First-principles data

At the rev-vdW-DF2//r²SCAN+rVV10 level, CO2 adsorbed on Si-CH3-terminated a-SiO2 (4.1 Si-CH3 nm⁻²) (coverage 0.69 per nm², intact) (remark: not checked against measurements; one small patch, and a learned potential made the glass; at best metastable, as a reacted form is lower in r2SCAN+rVV10) shows an adsorption energy (negative if bound) of -0.29 eV.